DFT results

The reaction O-H* + Hf(NMe2)4 → O-Hf(NMe2)3* + HNMe2 (Hf(NMe2)4 = tetrakis(dimethylamido)hafnium) at a full inhibitor layer of hexanethiol (bound by HexSH + OH* → C6H13S* + H2O; 4.2 per nm²), less one molecule per cell, on amorphous HfO2 with 6.7 OH per nm² (1.19 nm² cell) was studied in optB88-vdW//r2SCAN+rVV10 (remark: not checked against measurements; one patch of a glass that a learned potential made; the separated products may be too high), where its reaction energy (from the separated reactants to the separated products) equals -0.23 eV.

MeOH adsorbed on α-cristobalite SiO2(101) with 2.4 OSiMe3 and 2.4 OH per nm² (coverage 0.61 per nm², intact) was studied in RPA@PBEsol//r2SCAN+rVV10 (remark: not checked against measurements; one of several forms of this termination), where its adsorption energy (negative if bound) equals -0.59 eV.

Within PBE0-D3(BJ), the gas-phase reaction Si(iBu)(NMe2)3 → SiH(NMe2)3 + Me2C=CH2 is found to have a magnitude of the transition state's imaginary frequency of 413 cm-1, a C-H distance in the transition state (breaking bond) of 1.900 Å, a Si-C distance in the transition state (breaking bond) of 2.206 Å and a Si-H distance in the transition state (forming bond) of 1.575 Å.

The etch step (*Si)GeHCl2 → *SiH + GeCl2(g) (GeCl2 leaving) on H-covered Si(111) with one adatom bound to each topmost Si (in-plane cell area of 1.15 nm²) was studied in RPBE//r2SCAN+rVV10 (remark: r2SCAN+rVV10 missed its lab check on barriers), where its activation barrier equals 1.44 eV and its reverse barrier (from the adsorbed products) equals 1.29 eV.

Within B2GP-PLYP-D3(BJ)//ωB97X-D3(BJ), the gas-phase reaction e + AsH₂(NCO) → AsH(NCO) + H⁺ + 2e (remark: not checked against measurements) is found to have a thermochemical threshold energy at 0 K of 16.42 eV.

A Ga atom (bonded to 4 O; 3.80 Å from the defect) at an O vacancy (charge +2; the missing O was bonded to 2 Ga and 1 Zn; nearest metals Ga at 1.6 Å, Zn at 1.9 Å, Zn at 2.5 Å, Ga at 2.8 Å and Zn at 3.1 Å) in amorphous form of InGaZnO₄ was studied in LAK on r2SCAN geometries (remark: such values missed their lab check; a learned potential made the glass; includes a lasting rearrangement of the glass), where its quadrupole coupling C_Q of ⁷¹Ga equals 14.7 MHz.

Within HSE06 on r2SCAN geometries, an ordered substitutional alloy with Sc occupying 1/6 of the Ga sites in GaN (P6₃mc, no. 186) (wurtzite phase, neutral Ga₅ScN₆ cell with P31m symmetry, under uniaxial tensile stress in the [0001] direction) (remark: on a coarse k-mesh that may miss the band edges) is found to have a band gap (from the highest filled to the lowest empty level, so zero if the guest adds carriers, at r2SCAN's highest stress) of 2.27 eV.

Within HSE06 (partly with r2SCAN force constants) + T-matrix and Boltzmann transport, Ga on C's site in 4H-SiC (P63mc) (4H polytype, hexagonal (h) C site, charge +1, 2 unpaired electrons, no free-carrier scattering, 1e20 defects/cm³) (remark: the same calculation in r2SCAN missed its lab check on dopants that give free carriers; leaves out scattering by the defect's spin or reorientation; from a small supercell, whose images affect the defect strongly) is found to have a mean phonon-defect scattering rate from the mass change alone (2 THz) of 0.34 ns⁻¹, a mean phonon-defect scattering rate from the mass change alone (3 THz) of 2.1 ns⁻¹, a mean phonon-defect scattering rate from the mass change alone (4 THz) of 9.7 ns⁻¹, a mean phonon-defect scattering rate from the mass change alone (6 THz) of 150 ns⁻¹, a mean phonon-defect scattering rate from the mass change alone (8 THz) of 120 ns⁻¹ and a mean phonon-defect scattering rate from the mass change alone (12 THz) of 59 ns⁻¹.